compound, space group, method, result
EuCuSeF, #129, r2SCAN meta-GGA, elongation of the equilibrium shape 1; flatness of the equilibrium shape 1.19; mean surface energy of the equilibrium shape 0.53 J/m²; formation energy of a 5 nm particle -2.122 eV per atom; sphericity of the equilibrium shape 0.88
MgRhF6, #148, r2SCAN meta-GGA, elongation of the equilibrium shape 1.11; flatness of the equilibrium shape 1; mean surface energy of the equilibrium shape 0.37 J/m²; formation energy of a 5 nm particle -2.470 eV per atom
Eu2O2S, P-3m1, r2SCAN meta-GGA, elongation of the equilibrium shape 1.18; flatness of the equilibrium shape 1; mean surface energy of the equilibrium shape 0.72 J/m²; formation energy of a 5 nm particle -2.727 eV per atom; share of the equilibrium shape on {0001} 9 %
Hf2CuSi4, #63, r2SCAN meta-GGA, elongation of the equilibrium shape 1.04; flatness of the equilibrium shape 1.03; share of the equilibrium shape on its main form of face 25 %; mean surface energy of the equilibrium shape 1.78 J/m²; formation energy of a 5 nm particle -0.303 eV per atom; sphericity of the equilibrium shape 0.95
CrB-type LaGa, Cmcm, r2SCAN meta-GGA, elongation of the equilibrium shape 1.08; flatness of the equilibrium shape 1.45; share of the equilibrium shape on its main form of face 44 %; mean surface energy of the equilibrium shape 0.77 J/m²; formation energy of a 5 nm particle -0.506 eV per atom; sphericity of the equilibrium shape 0.87
Gd2CCl, #166, r2SCAN meta-GGA, elongation of the equilibrium shape 1; flatness of the equilibrium shape 2.29; share of the equilibrium shape on its main form of face 43 %; mean surface energy of the equilibrium shape 0.73 J/m²; formation energy of a 5 nm particle -1.140 eV per atom; sphericity of the equilibrium shape 0.81
YPuO4, #123, r2SCAN meta-GGA, elongation of the equilibrium shape 1.08; flatness of the equilibrium shape 1; share of the equilibrium shape on its main form of face 81 %; mean surface energy of the equilibrium shape 0.88 J/m²; formation energy of a 5 nm particle -3.385 eV per atom; sphericity of the equilibrium shape 0.87
V3B4, Immm, r2SCAN meta-GGA, elongation of the equilibrium shape 1.07; flatness of the equilibrium shape 1.05; mean surface energy of the equilibrium shape 3.22 J/m²; formation energy of a 5 nm particle -0.653 eV per atom; sphericity of the equilibrium shape 0.91
ThCuAsO, #129, r2SCAN meta-GGA, elongation of the equilibrium shape 1; flatness of the equilibrium shape 1.15; share of the equilibrium shape on its main form of face 72 %; mean surface energy of the equilibrium shape 1.10 J/m²; formation energy of a 5 nm particle -1.959 eV per atom; sphericity of the equilibrium shape 0.90
EuAlGeH, #156, r2SCAN meta-GGA, elongation of the equilibrium shape 1; flatness of the equilibrium shape 1.2; mean surface energy of the equilibrium shape 1.05 J/m²; formation energy of a 5 nm particle -0.490 eV per atom; sphericity of the equilibrium shape 0.96; share of the equilibrium shape on {0001} 15 %
BaNd2CoS5, #140, r2SCAN meta-GGA, elongation of the equilibrium shape 1; flatness of the equilibrium shape 1.1; share of the equilibrium shape on its main form of face 31 %; mean surface energy of the equilibrium shape 0.71 J/m²; formation energy of a 5 nm particle -1.870 eV per atom; sphericity of the equilibrium shape 0.96
RbHo3Al10C10, #164, r2SCAN meta-GGA, elongation of the equilibrium shape 1; formation energy of a 5 nm particle -0.242 eV per atom
EuCd2As2, #164, r2SCAN+rVV10, elongation of the equilibrium shape 1; flatness of the equilibrium shape 1.05; mean surface energy of the equilibrium shape 0.64 J/m²; formation energy of a 5 nm particle -0.641 eV per atom; share of the equilibrium shape on {0001} 16 %
Sc4C2PI, R-3m, r2SCAN+rVV10, elongation of the equilibrium shape 1
Ra2BaZrO5, P4/nmm, r2SCAN meta-GGA, elongation of the equilibrium shape 1; flatness of the equilibrium shape 1.73; share of the equilibrium shape on its main form of face 49 %; mean surface energy of the equilibrium shape 0.63 J/m²; formation energy of a 5 nm particle -3.033 eV per atom; sphericity of the equilibrium shape 0.83
NdCdPO, #166, r2SCAN meta-GGA, elongation of the equilibrium shape 1; flatness of the equilibrium shape 1.14; share of the equilibrium shape on its main form of face 75 %; mean surface energy of the equilibrium shape 0.55 J/m²; formation energy of a 5 nm particle -1.813 eV per atom; sphericity of the equilibrium shape 0.84
SmSc(BO3)2, #148, r2SCAN meta-GGA, elongation of the equilibrium shape 1; flatness of the equilibrium shape 1.09; share of the equilibrium shape on its main form of face 54 %; mean surface energy of the equilibrium shape 0.89 J/m²; formation energy of a 5 nm particle -3.203 eV per atom; sphericity of the equilibrium shape 0.90
CaHfN2, R-3m, r2SCAN meta-GGA, elongation of the equilibrium shape 1.04; flatness of the equilibrium shape 1; share of the equilibrium shape on its main form of face 100 %; mean surface energy of the equilibrium shape 1.12 J/m²; formation energy of a 5 nm particle -1.683 eV per atom; sphericity of the equilibrium shape 0.81
HfBH, Cmcm, r2SCAN meta-GGA, elongation of the equilibrium shape 1.03; flatness of the equilibrium shape 1.39; share of the equilibrium shape on its main form of face 21 %; mean surface energy of the equilibrium shape 2.32 J/m²; formation energy of a 5 nm particle -0.608 eV per atom; sphericity of the equilibrium shape 0.93
LaEuSb, #139, r2SCAN+rVV10, elongation of the equilibrium shape 1.1; flatness of the equilibrium shape 1; mean surface energy of the equilibrium shape 0.83 J/m²; formation energy of a 5 nm particle -0.869 eV per atom; share of the equilibrium shape on {001} 15 %
EuFeF6, R-3, r2SCAN meta-GGA, elongation of the equilibrium shape 1.06; flatness of the equilibrium shape 1; mean surface energy of the equilibrium shape 0.59 J/m²; formation energy of a 5 nm particle -3.156 eV per atom
EuMo6S8, R-3, r2SCAN meta-GGA, elongation of the equilibrium shape 1.17; flatness of the equilibrium shape 1.01; share of the equilibrium shape on its main form of face 14 %; mean surface energy of the equilibrium shape 0.59 J/m²; formation energy of a 5 nm particle -0.967 eV per atom; sphericity of the equilibrium shape 0.93
La4Cu4O4Se3S, P4mm, r2SCAN meta-GGA, elongation of the equilibrium shape 1; flatness of the equilibrium shape 1.28; mean surface energy of the equilibrium shape 0.64 J/m²; formation energy of a 5 nm particle -2.134 eV per atom; sphericity of the equilibrium shape 0.86
Na2TiTeO6, R3, r2SCAN meta-GGA, elongation of the equilibrium shape 1